We ran r2SCAN+rVV10 on a substitutional Pb impurity at the Bi site (Pb$_{\mathrm{Bi}}$) in demicheleite-(Br) (BiSBr) (1 out of 8) (remark: doubtful: it includes the strain energy of another functional's geometry) and found that its substitution energy is 0.86 eV.
We ran WC on a (11$\bar{2}$0) slab of rhombohedral GeSiCSn (R3m, #160) (9.4 Å thick) and found that its work function is 4.54 eV.
We ran GGA-PBE on a neutral B antisite on the C site (B$_{\mathrm{C}}$) in rhombohedral B$_2$CSe (R3m, #160) (28 atoms per supercell) and found that its mean outward shift of the defect site's first shell of neighbours is 0.027 Å and its largest shift of a host atom is 0.096 Å.
When a (001) slab of monoclinic TaNO (C2/m, #12) (19.2 Å thick) is calculated with PET-MAD-S 1.6+D3(BJ) (machine-learned potential), the surface energy is 1.40 J/m².
We ran GGA-PBEsol on cubic SnSi$_3$C$_4$ (P$\bar{4}$3m, #215) (remark: doubtful: it includes the strain energy of another functional's geometry) and found that its formation energy is 0.07 eV per atom.
We ran r2SCAN+rVV10 on a 2D sheet of r-BN (R3m, #160) (4L) and found that its hole mass (harmonic mean over directions) is 1.137 m_e.
We ran GGA-PBEsol on a substitutional Pb impurity at the Al site (Pb$_{\mathrm{Al}}$) in tetragonal Ba$_2$AlTaO$_6$ (P4/mmm, #123) (1 out of 4) (remark: doubtful: the moment doesn't fit the electron count, so bands are partly filled on this k-mesh) and found that its calculated widest gap near the Fermi level is 0.450 eV and its calculated gap between filled and empty levels is 0.000 eV.
When a (111) slab of cubic Cr (Im$\bar{3}$m, #229) (6.5 Å thick) is calculated with GGA-PBEsol, the density of states within about 0.2 eV of the Fermi level is 1.275 states/eV per atom.